Simulation summary

HfTi3N4 (Pm-3m, no. 221) | SOGGA | volume: 9.9 Å³/atom
TiZrSn2Bi2 (P4mm, no. 99) | r²SCAN | density: 9.128 g/cm³ | mean distance to the nearest neighbour: 2.991 Å | lattice constant a: 4.062 Å | lattice constant c: 8.760 Å | mean distance from the Bi site to its 5 nearest neighbours: 3.086 Å
K2NaInF6 (I4/m, no. 87) | revPBE0 | calculated band gap: 8.44 eV
Ti5WSb2 (P-4m2, no. 115) | GGA-PBEsol (remark: without LO-TO splitting) | highest zone-center phonon frequency: 300 cm-1